{"compound": "reaction of adsorbed MoH2 with adsorbed H to form adsorbed MoH and adsorbed H2 on the Si-terminated (112) surface of MoSi2 in the tetragonal structure", "method": "RPBE//rev-vdW-DF2", "remark": "probably too high; only an estimate, as no saddle converged", "E_act vs. separately adsorbed reactants [eV]": 0.84}
{"compound": "(La, Al) co-substituted perovskite SrTiO3 (1 La on Sr sites and 1 Al on Ti sites per 4 formula units)", "system": "lowest arrangement found, (110) film at +2% biaxial strain, space group P1, pseudocubic axes a ≤ b", "method": "LDA", "remark": "not checked against measurements; functionals disagree on how polar it is; for one orientation of the dopants; the cell is polar, so this may be a frozen ferroelectric's response; omits the quantum motion that keeps real SrTiO3 non-polar; includes local shifts around the defects", "ionic contribution to the polarization based on formal charges [μC cm⁻²]": 3.5}
{"compound": "low-density non-crystalline InGaZnO4 (mass density 5.53 g/cm³)", "system": "O atom (of a hydroxyl; neighbours In at 2.09 Å (which has 5 O), In at 2.14 Å (6 O), In at 2.52 Å (7 O); H at 0.996 Å; 1.0 Å from the defect) at interstitial H (charge +1; as a hydroxyl; nearest metals Zn at 2.5 Å, In at 2.6 Å, In at 2.6 Å, In at 2.7 Å and Ga at 2.9 Å), 1 eV broadening, energy scale calibrated to ZnO's measured peak", "method": "r2SCAN with half a core hole", "remark": "such values missed their lab check; a learned potential made the glass", "O K-edge onset energy (σ = 0.25 Mb) [eV]": 532.70, "O K-edge absorption centroid position in the 528–548 eV window [eV]": 540.14, "photon energy of the 1st of 2 absorption maxima at the oxygen K edge [eV]": 534.3, "energy position of oxygen K-edge XANES peak 2 of 2 [eV]": 540.7}
{"compound": "Si–N bond cleavage in the silicon nitride cluster model Si(NHSiH3)3-NH2 by F⁻ with NH4⁺ in aqueous solution", "system": "3 further explicit waters, etchant at 1 mol/L, its parts already together, associative path", "method": "ωB97M-V/C-PCM//B3LYP-D4", "remark": "this method missed its lab check; ωB97M-V's Si-N barriers are far below those from measured etch rates", "ΔG‡ at 25 °C (maximum rise in G from the reactants or any prior minimum) [kJ mol⁻¹]": 53.6, "log10 of the Eyring rate constant per bond (s⁻¹) at 25 °C and 1 M preassociated etchant": 3.4}
{"compound": "conversion of cyclo[CH2CH2CH2CH2CH2CH]* to cyclo[CH2CH2CH2CH2CHCH]* + H* over Si-terminated t-WSi2(112) (t = tetragonal)", "method": "r2SCAN+rVV10//rev-vdW-DF2", "remark": "not checked against measurements", "reaction energy with each species adsorbed separately [eV]": 0.13}
{"compound": "polar orthorhombic (Pca21) Hf0.5Zr0.5O2 with Gd on 6.25% of the cation sites and compensating vacancies on 1.56% of the O sites", "system": "clamped to the polar phase's (001) plane at 0% biaxial strain, in its own lowest orientation, one quasi-random Hf15Zr15Gd2O63 cell", "method": "r2SCAN+rVV10", "mean Bader charge on Gd atoms [e]": 2.20, "mean Bader charge on Hf atoms [e]": 2.73, "mean Bader charge on Zr atoms [e]": 2.69, "mean Bader charge on O atoms [e]": -1.36}
{"compound": "aqueous [TaCl(OH)4(H2O)]", "system": "octahedral, singlet", "method": "B3LYP-D4/C-PCM with no outer waters", "highest normal-mode frequency (harmonic) [1/cm]": 3828}
{"compound": "free pair of neutral osmium and bismuth atoms", "system": "lowest electronic state found, head-on collision, by centre-of-mass energy", "method": "scalar-relativistic PBE0", "remark": "not checked against measurements", "r_min at 300 eV [Å]": 1.051, "r_min at 1000 eV [Å]": 0.797, "r_min at 3000 eV [Å]": 0.599}
{"compound": "otherwise H-covered Si(110)", "system": "band of the twist of SiH2 bonded to two Si (mixed with the rock of SiH3 bonded to Si; one mode per cell) at the reacting site before the step Si2H5* → SiH* + SiH4(g) (at two bonded surface atoms (Si-Si2H5 and Si-H)), 1.3 nm² cell", "method": "rev-vdW-DF2", "ω_harm [1/cm]": 658}
{"compound": "gaseous Mo(CO)5(PH3)⁻", "system": "doublet, anion of: pentacarbonyl(phosphine)molybdenum", "method": "ωB97X-D3(BJ)", "remark": "the ion is at best metastable", "largest angle subtended at Mo by C and P [deg]": 180}
{"compound": "N on O's site with added F near the interface of amorphous SiO2 on amorphous InGaZnO4 (model 2)", "system": "6.4 Å into the amorphous InGaZnO4 from interface 1", "method": "r²SCAN", "remark": "one site in one model; its depth differs with its charge; not checked against measurements", "binding energy with respect to atomic F (positive = exothermic binding), q = -1 → -1 [eV]": 2.72, "binding energy with respect to atomic F (positive = exothermic binding) at E_F = E_V + E_g/2 of amorphous InGaZnO4 [eV]": 3.25, "binding energy with respect to atomic F (positive = exothermic binding) at E_F = E_C of amorphous InGaZnO4 [eV]": 4.00}
{"compound": "HCl adsorbed on the (111) facet of CoSi2 with Si as the terminating layer", "method": "rev-vdW-DF2", "remark": "this method missed its lab check", "binding energy to the surface (negative if bound) [eV]": -0.22}